{"formula": "GeTe", "sg": "P6_3mc", "xc": "rev-vdW-DF2", "E − E_rocksalt [meV atom⁻¹]": 170.0}
{"formula": "MgO", "sg": "R-3m", "xc": "rigid-ion Morse (force field)", "E − E_rocksalt [meV atom⁻¹]": 54.15}